Calculations on La incorporated on the W sublattice (La_W) in tungsten semicarbide (W2C) in #162 with r²SCAN yield a QTAIM atomic charge q(La) of 1.19 e, a La site moment, m(La) of 0 μ_B, a relaxation volume of 14.2 Å³, a d_min(La-C) of 2.32 angstrom and a d_min(La-W) of 2.97 angstrom.